Computed values

At the r2SCAN+rVV10 and r2SCAN level, Cd2HgSe2S (Cmc21) shows a hole polaron mass of 0.98 m_e.
According to r2SCAN+rVV10 and r2SCAN, Ag2Ba3S4 (C2/m) has a hole polaron mass of 2.5 m_e.
At the DFT-r2SCAN level, Sc4Au3LaO12 (Im-3) shows a hole polaron mass of 4.0 m_e.
According to DFT-r2SCAN, PdZnTeO6 (P-31c) has a hole polaron mass of 10 m_e.